Computed values

1. rocksalt-structured MgO/ZnO superlattice with (111) interfaces, alternating layers 3 and 1 cation planes thick, mechanically free: GGA-PBEsol (remark: not checked against measurements) energy with respect to 0.75 rock-salt MgO + 0.25 wurtzite ZnO 53.4 meV per formula unit
2. amorphous SiO₂ surface with 4.1 OH groups per square nanometer, reaction O-H* + O-SnMe3* → (O)2SnMe2* + CH4 (later ligand exchange; following O-H* + SnMe4 → O-SnMe3* + CH4; the grafted Sn is bonded to one O of the surface), in-plane supercell area of 1.45 nm²: transition-state theory on RPBE//r²SCAN+rVV10 (remark: r2SCAN+rVV10 missed its lab check on barriers; may be largely strain; one patch of a glass that a learned potential made) log₁₀[k(100 °C)/s⁻¹] for the barrier-crossing step -11.5, log₁₀[k(200 °C)/s⁻¹] for the barrier-crossing step -6.7, log₁₀[k(300 °C)/s⁻¹] for the barrier-crossing step -3.6, log₁₀[k(400 °C)/s⁻¹] for the barrier-crossing step -1.4
3. baddeleyite-type HfO₂, nearest-neighbor Al_Hf–In_Hf pair, charge -1, spin 1/2, about C1 symmetry, nucleus: In with 6 O at 2.09 to 2.37 Å, part of the defect, 2.66 Å from the atom with the most spin: HSE (remark: this charge is never the stable one; the isotropic part lacks core polarization) smallest-magnitude principal value of the ¹¹⁵In hyperfine tensor -42.2 MHz, A(¹¹⁵In) principal value (second largest in magnitude) -52.3 MHz, principal ¹¹⁵In hyperfine coupling constant of largest magnitude -53.5 MHz
4. one Nb atom on free-standing monolayer 1H-WSe2 with two neighbouring Se vacancies in the upper face, where it lands from above, in a periodic sheet of 79 atoms: r²SCAN+rVV10 highest occupied level relative to vacuum on the atom side -4.56 eV, LUMO energy relative to the vacuum level on the atom's side -4.10 eV
5. hydroxyl-covered (111) facet of bixbyite-structured Y₂O₃ carrying 3.1 bridged OH groups per square nanometer, after taking up 4.1 HCl per square nanometer, surface area of 1.94 nm² per cell: HSE06//r²SCAN+rVV10 (remark: a rebuilt layer, which a real surface needn't reach) E_VBM − E_vac for the upper half of the slab -6.87 eV, CBM of the slab's upper half vs. vacuum -1.49 eV
6. interstitial H in amorphous In-Al-Zn-O with an In:Al:Zn atomic ratio of 3:1:2, defect charge -1, OH group bound through O to two In (2.14, 2.39 Å) and one Zn (2.15 Å), next-nearest O at 2.43 Å from H: r²SCAN (remark: a learned potential made the glass; this method's wavenumbers just missed their lab check) O-H stretching mode frequency (harmonic) 3624 cm^-1, d_O-H 0.973 Å, Bader atomic charge of H 0.58 e
7. amorphous Ga-Zn-O with Ga:Zn = 2:1, O atom (neighbours Ga at 1.90 Å (which has 4 O), Ga at 1.94 Å (4 O), Zn at 2.00 Å (4 O); 1.95 Å from the defect) at an O vacancy (charge +2; the missing O was bonded to 2 Ga and 1 Zn; nearest metals Zn at 1.8 Å, Ga at 2.1 Å, Ga at 2.6 Å, Zn at 3.0 Å and Ga at 3.3 Å): r²SCAN (remark: such values missed their lab check; a learned potential made the glass) C_Q(¹⁷O) 5.13 MHz, asymmetry parameter η of the electric field gradient tensor 0.77
8. substitutional B at the Σ5 (210)[001] symmetric tilt grain boundary in diamond-structure Si, charge state -1, single solute atom in a 0.99 nm² boundary cell: DD-PBE0 (remark: not checked against measurements; no finite-size charge correction) impurity segregation energy from substitutional solution in bulk silicon, energetically most favourable site (negative if bound) -0.16 eV
9. the gas-phase protolysis ZrCl3F + HF → ZrCl2F2 + HCl: r²SCAN-D4//ωB97X-D3(BJ) (remark: the same calculation in ωB97M-V missed its lab check on transition metals' reaction enthalpies) heat of reaction ΔH at 298 K -25.3 kJ/mol
10. pristine (11̄02) facet of α-phase Al₂O₃, C atom (bonded to H, N and C; one of 2 alike) of intact adsorbed pyridine, surface coverage 0.82 nm⁻²: r²SCAN on r²SCAN+rVV10 geometries (remark: less sure, as electrons probably drifted into a level that the hole pulls down) Bader atomic charge q(C) in the core-hole final state, hole charge counted -0.72 e, extra electrons in the adsorbate's Bader volumes with the core hole relative to the ground state (overestimate of charge transfer) 0.15
11. clean Pd(111), ordered monolayer of the amine C18H39N (R-NH2 → RNH2*, R = octadecyl), areal density 3.81 nm⁻², 1-molecule supercell: optB88-vdW on rev-vdW-DF2 geometries (remark: not checked against measurements; r2SCAN+rVV10's magnetism here may be an artefact) SAM formation energy per molecule vs the unfunctionalized surface and gas-phase precursor (negative if exothermic) -3.09 eV
12. beta-Si3N4 [P63/m], Al on Si's site next to a vacancy of N, charge -1, Cs symmetry, local vibrational mode: the highest of 2, mostly of atoms other than the defect's Al, in a phonon gap: r²SCAN (remark: its lab check passed, but had no case like this) harmonic vibrational frequency 828 cm^-1
13. amorphous Si₂N₂O surface with 1.7 NH₂/nm², 3.4 OH/nm² and 3.4 NH/nm², etch step (*N)(*O)2Si(OH) + H2O(g) + H2O(g) → (*N)(*O)Si(OH)2 + *OH + H2O(g) (H2O breaking the Si-O back bond, with a second H2O as the proton's relay), initial d(Si-O) = 1.62, 1.63, 1.63 Å and d(Si-N) = 1.71 Å at the reacting Si, 1.63 Å bond broken, cell area 1.18 nm²: r²SCAN+rVV10 (remark: one patch of a glass that a learned potential made; one site of one small amorphous model; the surface is metastable, as it has a lower form) HOMO level of the slab before the etch step (E_vac = 0) -5.76 eV, LUMO level of the slab before the etch step (E_vac = 0) -1.30 eV
14. Li/Ti co-substituted wurtzite GaN with cation-site fractions of 2.08% Li and 4.17% Ti, σ = 0, Ga₄₅Ti₂LiN₄₈ SQS (one configuration), homogeneous P reversal, wurtzite → h-BN-like → inverted wurtzite: r²SCAN (remark: the same calculation in r2SCAN+rVV10 missed its lab check; real films switch at far lower fields) intrinsic coercive field for forward switching, from the steepest slope of the energy path 35.5 MV/cm, homogeneous-switching coercive field from the path's steepest slope, backward 35.6 MV/cm
15. In-Ga-Zn oxide (amorphous, 2:3:1 metal atomic ratio), O atom (bonded to 2 In and 1 Ga; 3.13 Å from the defect) at an O vacancy (charge +2; the missing O was bonded to 1 In and 2 Ga; nearest metals Ga at 1.9 Å, Ga at 2.3 Å, In at 2.5 Å, In at 3.0 Å and Ga at 3.2 Å): LAK on r²SCAN geometries (remark: such values missed their lab check; a learned potential made the glass) C_Q(¹⁷O) 4.64 MHz
16. amorphous In-Ga-Zn oxide (In:Ga:Zn = 1:2:1), O atom (bonded to 3 Ga; 3.61 Å from the defect) at an O vacancy holding one H (charge +1; as H on metal; the missing O was bonded to 1 In and 2 Zn; nearest metals Zn at 1.9 Å, In at 1.9 Å, Zn at 1.9 Å, Ga at 3.5 Å and Ga at 3.7 Å): LAK on r²SCAN geometries (remark: such values missed their lab check; a learned potential made the glass; includes a lasting rearrangement of the glass) C_Q(¹⁷O) 3.80 MHz
17. decomposition of SiHCl₃* to SiHCl₂* + Cl* over Co/Si-terminated CoSi(100) in the presence of coadsorbed CO (3.4 nm⁻²), in-plane cell area 1.17 nm²: RPBE//rev-vdW-DF2 (remark: only an estimate, as no saddle converged; the clean surface's value is doubtful) E_TS(covered) − E_TS(clean), both relative to the gas phase -0.06 eV
18. substitutional Ti on the Se site in freestanding InSe monolayer: r²SCAN+rVV10 (remark: the same atoms are lower as another defect; such values missed their lab check) trap level E_t − E_v (-1/0) 2.05 eV, trap depth E_c − E_t (-1/0) 0.02 eV, (0/-1) transition level referenced to vacuum -4.22 eV
19. clean Ir(111), Si atom (in C8H20N2Si; bonded to 2 N, and to 2 Ir of the surface) of reacted SiH2(NHtBu)2 (split into C8H20N2Si (on Ir) and 2 × H (on Ir)), surface coverage 0.63 nm⁻²: RPBE ΔSCF on r²SCAN+rVV10 geometries (remark: not checked against measurements; other products may be lower) core-level Si 2p3/2 binding-energy shift (relative to Si bonded to 2 H and 2 N in gaseous SiH2(NHtBu)2, after adding the adsorbate-free surface's work function) -0.88 eV
20. monoclinic ZrO₂, point defect Cᵢ, net spin moment: 1 μB for charge +3, 0 μB for charge +2, metastable defect configuration for charge +2: HISS (remark: one charge is never the lowest (negative U); such values missed their lab check) lattice relaxation energy in charge state +3, starting from the relaxed structure of charge state +2 1.99 eV, Huang–Rhys factor for lattice relaxation after the charge-state change +2 → +3, evaluated in charge state +3 42, effective phonon energy at charge +3, +3/+2 configuration coordinate 44 meV, lattice relaxation energy in charge state +2, starting from the relaxed structure of charge state +3 1.90 eV, Huang–Rhys factor for lattice relaxation after the charge-state change +3 → +2, evaluated in charge state +2 36, effective phonon energy at charge +2, +3/+2 configuration coordinate 49 meV
21. amorphous In-Zn-O with In:Zn = 1:3, O atom (bonded to 1 In and 2 Zn; to 2 In and 2 Zn without the defect; 3.05 Å from the defect) at an O vacancy (charge 0; the missing O was bonded to 3 In and 1 Zn; nearest metals In at 1.8 Å, In at 2.0 Å, Zn at 2.5 Å, In at 2.7 Å and In at 3.5 Å): HSE06 on r²SCAN geometries (remark: such values missed their lab check; a learned potential made the glass; it may ionize in a larger cell) C_Q(¹⁷O) -4.57 MHz
22. reaction HfCp2Cl2* + SiI3* → HfCp2Cl* + SiClI3* on Si-terminated HfSi(210) (axes b < c < a): harmonic transition-state theory on optB88-vdW//rev-vdW-DF2 (remark: the same calculation in rev-vdW-DF2 missed its lab check on barriers; an adsorbate has partly split; a pose with a barely broken bond is lower; only an estimate, as no saddle converged) base-10 logarithm of the per-site reverse rate constant in s⁻¹ at 300 °C and unit coverages 6.0
23. reaction SiH3CH3* → CH3* + SiH3* on Si-terminated MnP-type RhSi(011) (axes b < a < c) precovered with 10.1 F per nm², in-plane cell area 1.58 nm²: optB88-vdW//rev-vdW-DF2 (remark: the same calculation in rev-vdW-DF2 missed its lab check on clean surfaces' barriers; the surface itself rearranges; the layer rearranges into a lower form than its reference; the layer has a lower arrangement that the search missed; the saddle has no imaginary mode on a rigid slab; counts from the reactant's rearranged layer; the top may be too high, as its layer is in a higher form than the reactant's; may include a further rebuilding of the surface) activation energy from the adsorbed reactant 1.79 eV
24. atomic N adsorbed on Ge(110), with one H on each top Ge atom, coverage 0.74 per nm², reacted: NH2 (with H2 from the surface, on Ge): ωB97M-V//r²SCAN+rVV10 (remark: not checked against measurements; other products may be lower) ΔE_ads, reactive, from the gas phase (exothermic < 0) -4.67 eV